DFT results

hexagonal Pt$_2$Si, aluminum-for-platinum substitution (AlPt) (11-fold site), 16.7% Al-doped | vdW-DF-cx | density of states within about 0.4 eV of the Fermi level: 0.236 states/eV per atom
Ca5 F2 N4 Nb1 (space group Amm2), neutral calcium-site vacancy (VCa) (4-fold site), 36-atom host supercell | DFT-HSE06 | density of states within about 0.4 eV of the Fermi level: 0.074 states/eV per atom
C6 K2 N6 Pt1 (space group P-31m), gallium-for-carbon substitution (GaC), sublattice concentration 1/18 | DFT-PBEsol | net spin moment of the cell: 1 μB | largest spin moment on one atom: 0.641 μB
Ba1 Ir2 Sn2 (space group Fddd), (010) slab, thickness t = 8.6 Å | DFT-r2SCAN | work function: 3.7 eV
Rh3 W1 (space group Pm-3m) | r2SCAN+SOC | density of states within about 0.2 eV of the Fermi level: 0.693 states/eV per atom | mean Fermi velocity: 3.868 10⁵ m/s
Ga4AlAsSb4 (space group Cm), (010) surface, 6.4 Å film | PET-OMat-S+D3(BJ) (machine-learned potential) | surface energy: 0.7 J/m²
3R graphite (C), substitutional chlorine (ClC), 6.25% Cl-doped | rVV10 | calculated gap between filled and empty levels: 0.000 eV
Co2 Pd1 Pt1 (space group P4/nmm), (100) slab, thickness t = 5.3 Å | GAM | calculated band gap: 0.0 eV
V4AlSe8 (space group F-43m), (001) surface, 15.1 Å film | DFT-r2SCAN | electron affinity: 5.2 eV
Zr2N2Te (space group P-3m1), neutral Te vacancy, 30-atom cell, from the pure elements | SCAN+rVV10 (remark: doubtful: it includes the strain energy of another functional's geometry) | defect formation energy: 2.3 eV
Cd3 Cu1 Ti8 (space group C2/m) | DFT-r2SCAN (remark: doubtful: the cell and its end members may not have kept one structure) | energy of mixing from Ti2Cu and Ti2Cd in the I4/mmm structure: 44.14 meV/atom
Ba2GeO4 (space group I4/mmm), (001) surface, 19.4 Å film | WC (remark: doubtful: it includes the strain energy of another functional's geometry) | surface energy: 0.4 J/m²